Calculated properties

| Formula | Symmetry | Case | Functional | Remark | Result |
|---|---|---|---|---|---|
| orthorhombic B3TaW2 | Cmcm | - | r2SCAN | - | net magnetic moment μ 0.00 Bohr magnetons per atom |
| rhombohedral Ba6O18Ta5 | R-3m | - | r2SCAN | - | specific surface energy of the easiest face in its most favourable termination 0.57 J m⁻²; work function of the most stable termination of the lowest-energy surface 1.69 eV |
| rhombohedral P2Ra2S6 | R-3m | (0001)-oriented surface | r²SCAN+rVV10 | - | ionization potential 5.67 eV |
| orthorhombic Al5Ru4Ti | Cmmm | (100)-oriented surface | r2SCAN | - | workfunction 3.34 eV |
| SrCaBN2H | Pnma | - | r2SCAN | - | bulk modulus B0 65 GPa |
| triclinic AlF19H20Mg5O21Zn14 | P1 | (101)-oriented surface | r2SCAN | - | surface energy 0.73 J m⁻² |
| monoclinic Ag2BaSSe3Si | Cm | - | r2SCAN | - | ρ 5.29 g/cc; energy above the convex hull of competing phases 10 meV/atom; cohesive energy (E_coh) 3.83 eV per atom |
| tetragonal GaNi4Si7 | I-42m | - | r2SCAN | - | ρ 5.30 g/cc; energy above the convex hull of competing phases -13 meV/atom; cohesive energy (E_coh) 4.89 eV per atom; density of states at the Fermi level 0.20 per eV per atom |
| Ca4Rh7As6 | Im-3m | - | r2SCAN | - | volume 17.1 Å^3/atom |
| rhombohedral Ga6O14Sr4 | R3m | - | HSE06 | - | formation enthalpy -2.25 eV per atom |
| B5AsP4 | C2221 | (110) surface | r²SCAN+rVV10 | may be polar | surface energy 2.28 J m⁻² |
| trigonal ordered Ge0.25Si0.75 | P-3m1 | (0001)-oriented surface | r²SCAN+rVV10 | - | surface energy 1.32 J m⁻² |